DFT results

Within DFT (r2SCAN), Al7GeRe4 (space group P4mm) is found to have a volume of 14.3 Å³/atom.
Within DFT (r2SCAN), GePS (space group Pnna) is found to have a volume of 23.6 Å³/atom.
Na4P2Zn (space group R-3m) was studied in r²SCAN+rVV10, where its volume equals 24.5 Å³/atom.
La2O11Ti4 (space group P63) was studied in DFT (r2SCAN), where its volume equals 11.5 Å³/atom.
Within DFT (r2SCAN), Al4Fe3N16Ti9 (space group P3m1) is found to have a volume of 10.0 Å³/atom.
Within DFT (r2SCAN), Fe2H12Mn5 (space group R3) is found to have a volume of 7.8 Å³/atom.
B6MgSi2 (space group R3m) was studied in DFT (r2SCAN), where its volume equals 12.8 Å³/atom.
Within DFT (r2SCAN), Ti2O3F2 (space group C2/c) is found to have a volume of 11.1 Å³/atom.